Simulation summary

At the r2SCAN level, Co2SbO6 (P-31m) shows a shear modulus of 131 GPa and a Young's modulus of 335 GPa.
According to PBEsol, Lu3Fe2Si3 (Cmcm) has a shear modulus of 82.9 GPa and a Young's modulus of 203 GPa.
According to r2SCAN, Na3VO4·3H2O (R3) has a shear modulus of 26 GPa and a Young's modulus of 66 GPa.
According to r2SCAN, V9Os3Ir2B22 (P-6m2) has a shear modulus of 221 GPa and a Young's modulus of 533 GPa.
At the r2SCAN level, MnV2O4 (I4_1/amd) shows a shear modulus of 55 GPa and a Young's modulus of 150 GPa.
At the r2SCAN level, CeSi2O6 (P-31m) shows a shear modulus of 91 GPa and a Young's modulus of 239 GPa.
According to r2SCAN, Hf2CdB3 (P-3m1) has a shear modulus of 93.9 GPa and a Young's modulus of 236 GPa.
At the r2SCAN level, MnNiP (P-62m) shows a shear modulus of 85 GPa and a Young's modulus of 214 GPa.